Al4Se4BrClI2 (P1) (on the lattice of Al4Te4BrClI2) was studied in rev-vdW-DF2, where its calculated Eg (direct) equals 1.795 eV. Within HSE06, CaV2O6 (C2/m) (-1.2% biaxial strain in the (001) plane) is found to have a calculated Eg (direct) of 4.628 eV, a strain energy per atom of 1.378 meV atom⁻¹ and an average of the two in-plane principal stresses (tension taken as positive) of -1.036 GPa. Ce2Pt4ZnPb3 (P-4m2) was studied in LDA, where its density of electronic states g(E) within roughly 0.2 eV on either side of the Fermi level equals 2.439 states/eV per atom, its spin polarization near the Fermi level equals 64.92 % and its maximum spin magnetic moment on a single atom equals 0.606 μB. Within r2SCAN+SOC, CrAu2 (I4/mmm) (+2.4% uniaxial strain along [001]) is found to have a magnetic moment per atom of 0.00 μ_B/atom.